Computed values

Within DFT (PBEsol), CuIrS2 [P21/m] (remark: doubtful) is found to have a mh* (harmonic average over directions) of 0.786 mₑ. rhombohedral ordered ZnSn₀.₅Ge₀.₅O₃ [No. 146] was studied in v2-sregTM, where its mh* (harmonic average over directions) equals 2.638 mₑ. Within OFR2, monoclinic Ga₄BNP₄ [No. 8] is found to have a mh* (harmonic average over directions) of 0.238 mₑ. monoclinic ordered CuHg₂AlTe₁.₅Se₂.₅ [No. 6] was studied in r2SCAN meta-GGA (remark: doubtful: the gap is so narrow that the bands may be inverted), where its mh* (harmonic average over directions) equals 0.135 mₑ.